Calculated properties

Ag1 Cu2 F8 Sn1 (C2/m, No. 12) by DFT (r2SCAN) (remark: has imaginary modes; without LO-TO splitting) => highest zone-center phonon 529 cm⁻¹
S2 Sc3 Se2 (C2/m, No. 12) by DFT (r2SCAN) (remark: without LO-TO splitting) => highest zone-center phonon 316 cm⁻¹
SrCaRu2O8 (P-3m1) by DFT (r2SCAN) (remark: has imaginary modes; without LO-TO splitting) => highest zone-center phonon 889 cm⁻¹
In2 Rh1 S4 (Imma, No. 74) by DFT (r2SCAN) (remark: without LO-TO splitting) => highest zone-center phonon 349 cm⁻¹
HoNiC2 (Amm2) by DFT (r2SCAN) (remark: without LO-TO splitting) => highest zone-center phonon 1362 cm⁻¹
F4 Ni1 Sn1 (P-1, No. 2) by r²SCAN+U (remark: without LO-TO splitting) => highest zone-center phonon 493 cm⁻¹
KBiSe2 (R-3m) by r²SCAN+rVV10 (remark: without LO-TO splitting) => highest zone-center phonon 161 cm⁻¹
CaMn2F10 (C2) by r²SCAN+U (remark: has imaginary modes; without LO-TO splitting) => highest zone-center phonon 720 cm⁻¹
delta-Lu6UO12 by DFT (r2SCAN) (remark: without LO-TO splitting) => highest zone-center phonon 734 cm⁻¹
Au3 Cu1 Te2 (R-3m, No. 166) by r²SCAN+rVV10 (remark: has imaginary modes; without LO-TO splitting) => highest zone-center phonon 211 cm⁻¹
AuInS (P21/c) by DFT (r2SCAN) (remark: without LO-TO splitting) => highest zone-center phonon 302 cm⁻¹
Ba2 Cl1 Co2 F7 (P21/m, No. 11) by r²SCAN+U (remark: without LO-TO splitting) => highest zone-center phonon 502 cm⁻¹
Mg(HSeO3)2 (magnesium hydrogen selenite) (P21/c, No. 14) by DFT (r2SCAN) (remark: without LO-TO splitting) => highest zone-center phonon 2946 cm⁻¹
BaNb2O6 (barium metaniobate) (Pmma, No. 51) by DFT (r2SCAN) (remark: has imaginary modes; without LO-TO splitting) => highest zone-center phonon 841 cm⁻¹
orthorhombic perovskite potassium cadmium fluoride by DFT (r2SCAN) (remark: without LO-TO splitting) => highest zone-center phonon 478 cm⁻¹
Ba1 O8 Se2 Sr1 (R-3, No. 148) by DFT (r2SCAN) (remark: without LO-TO splitting) => highest zone-center phonon 893 cm⁻¹